Computed values

We ran rev-vdW-DF2//r²SCAN+rVV10 on the etch step (*O)4Si + HF(g) + NH3(g) → (*O)3SiF + *OH + NH3(g) (HF breaking the Si-O back bond, with NH3 as the proton's relay) on bare α-quartz SiO2(0001), closed by siloxane bridges (1.44 nm² cell) (remark: not checked against measurements) and found that its co-adsorption energy of both molecules before reaction (negative if bound) is -0.92 eV and its reaction energy (from the separated reactants to the separated products, at the best site found) is -1.07 eV.
When the etch step (*Si)2(*SiH)Si(OH) + H2O(g) + NH3(g) → (*Si)2Si(OH)2 + *SiH2 + NH3(g) (H2O breaking the Si-Si dimer bond, with NH3 as the proton's relay) on Si(100)-(2×1) slab fully H-capped at the dimers, one H per dimer atom (1.18 nm² surface cell) is calculated with rev-vdW-DF2//r²SCAN+rVV10 (remark: not checked against measurements), the co-adsorption energy of both molecules before reaction (negative if bound) is -0.90 eV, the reaction energy (from the separated reactants to the separated products) is -0.99 eV, the reaction energy (from the separated reactants to the adsorbed products, before desorption) is -1.56 eV and the desorption energy of the gaseous product is 0.57 eV.